SrPdP (I4₁md), Cl atom occupying a P lattice site (Cl(P)), 1/10 substitution by HSE06 => DOS within ~0.4 eV of E_F 0.309 states/eV per atom
Sr2Pt3AuSi4 (P-4m2), neutral Au vacancy, 40-atom cell by optB86b-vdW => DOS within ~0.4 eV of E_F 0.449 states/eV per atom